{"formula": "ordered Sr0.25Ca0.75Pt2", "sg": "Cm", "xc": "DFT-PBEsol", "DOS within ~0.4 eV of EF [states/eV per atom]": 0.572}
{"formula": "plutonium chloride PuCl3", "sg": "P63/m", "case": "neutral Va_Pu, 24-atom host supercell", "xc": "PBEsol+SOC", "remark": "doubtful", "DOS within ~0.4 eV of EF [states/eV per atom]": 1.161}
{"formula": "yttrium copper selenide Y2CuSe", "sg": "R-3m", "case": "Hf_Y, on 1 of 14 sublattice sites", "xc": "DFT-PBEsol", "DOS within ~0.4 eV of EF [states/eV per atom]": 0.672}
{"formula": "NiIrGe2Si2", "sg": "R-3m", "case": "Bi_Ge, on 1 of 8 sublattice sites", "xc": "DFT-PBEsol", "DOS within ~0.4 eV of EF [states/eV per atom]": 0.320}
{"formula": "Sc4Pt3Ga", "sg": "R-3m", "case": "Si substituting for Ga, 1 in 4", "xc": "DFT-PBEsol", "DOS within ~0.4 eV of EF [states/eV per atom]": 0.635}
{"formula": "yttrium carbide Y3C", "sg": "Immm", "xc": "DFT (LDA)", "DOS within ~0.4 eV of EF [states/eV per atom]": 1.196}
{"formula": "barium indium oxide Ba7In3O2", "sg": "P2/m", "xc": "DFT-HSE06", "DOS within ~0.4 eV of EF [states/eV per atom]": 0.504}
{"formula": "Sn2Ge3", "sg": "I41", "case": "neutral Sn vacancy, 30-atom cell", "xc": "HSEsol", "DOS within ~0.4 eV of EF [states/eV per atom]": 0.208}